Crystal  Space group  Method  Remark  Mixing energy relative to VGa2 and VSi2 in the Fddd structure [meV per atom]
V2Ga3Si  Fdd2  DFT-r2SCAN  doubtful: the reference from which the result counts may be unsound  -10.41
V2GaSi3  Fdd2  DFT-PBEsol  doubtful: the reference from which the result counts may be unsound  -14.58